Simulation summary

[r²SCAN] YGaAlSi in Cmcm: formation energy = -0.48 eV atom⁻¹
[r²SCAN] Pd3SnO8 in P2/m, #10: formation energy = -0.76 eV atom⁻¹
[HSE] Sc2SeS2 in Immm: formation energy = -2.06 eV atom⁻¹
[vdW-DF-cx] 3R-Ta2CS2 in R-3m: formation energy = -1.03 eV atom⁻¹
[r2SCAN+rVV10] InSb3O6 in Pbca, #61: formation energy = -1.53 eV atom⁻¹
[r²SCAN] LuB3O6 in Cc: formation energy = -2.88 eV atom⁻¹
[r²SCAN] Cu6HfTaTe7I in R3m, #160: formation energy = -0.39 eV atom⁻¹
[r²SCAN] Ni2V8O15 in C2/c, #15: formation energy = -2.43 eV atom⁻¹
[r2SCAN+rVV10] Cd2InAsS2 in Cmc21: formation energy = -0.62 eV atom⁻¹
[r2SCAN+rVV10] Ba10O9 in P4/mmm: formation energy = -2.65 eV atom⁻¹
[HSE] Ca2Ti3O8 in C2/m, #12: formation energy = -3.27 eV atom⁻¹
[r2SCAN+U] CaTi4O8 in P-1, #2: formation energy = -3.23 eV atom⁻¹
[HSE] Tl11Nb3O12(TeO3) in R3, #146: formation energy = -1.40 eV atom⁻¹
[r2SCAN+rVV10] HfTaTe in P4/nmm: formation energy = -0.52 eV atom⁻¹
[r²SCAN] Li5AgIn4Al2Te12 in I-4, #82: formation energy = -0.74 eV atom⁻¹
[r²SCAN] ScHfN2 in P4/mmm, #123, no spin: formation energy = -2.08 eV atom⁻¹
[r²SCAN] Ti4B4CO in R3m, #160: formation energy = -1.43 eV atom⁻¹
[r²SCAN] Ag2ZnSiO4 in P21/c, #14: formation energy = -1.61 eV atom⁻¹
[r2SCAN+rVV10] BaSr3Zn4Sn19 in R3m, #160: formation energy = -0.27 eV atom⁻¹
[r²SCAN] ScRhO3 in R3c, #161: formation energy = -2.37 eV atom⁻¹
[r²SCAN] ZrTiN in Pmmn, #59: formation energy = -1.35 eV atom⁻¹
[r²SCAN] CuAu2VTe4 in P-42m, #111: formation energy = -0.24 eV atom⁻¹
[HSE] Ba3Zr2O7 in I4/mmm: formation energy = -3.29 eV atom⁻¹
[r2SCAN+U] Sr2NiO3 in Immm, #71: formation energy = -2.40 eV atom⁻¹
[r²SCAN] MoSi2-type ReSi2: formation energy = -0.14 eV atom⁻¹ [experimental value: formation enthalpy -16.6 kcal/mol (tetragonal)]
[r²SCAN] ZrO in Pm-3m, #221: formation energy = -2.67 eV atom⁻¹
[r²SCAN] V3P2S in P63/mmc, #194: formation energy = -0.99 eV atom⁻¹
[r²SCAN] NaSrLaZn3O6 in P1, #1: formation energy = -2.23 eV atom⁻¹
[r²SCAN] LiBe4V3N8 in P-4: formation energy = -1.02 eV atom⁻¹
[r²SCAN] CaPd2In in Fm-3m, #225: formation energy = -0.69 eV atom⁻¹
[r²SCAN] NiSi3P4 in I-42m: formation energy = -0.30 eV atom⁻¹
[r2SCAN+U] Pb3Cu8ZnO8 in P2/c, #13: formation energy = -0.87 eV atom⁻¹